RhCuAl2 [Fm-3m, No. 225] by r2SCAN → volume per atom 13 A^3/atom
Zr2N2Se [P6_3/mmc, No. 194] by HSE06 → magnetic moment 0.0 μB/atom
SrCu2O4 [P4/mnc, No. 128] by r2SCAN → magnetic moment 0.0 μB/atom
Ti3Co2 [P4/mmm, No. 123] by r2SCAN (remark: the magnetic order is undecided) → magnetic moment 0.3 μB/atom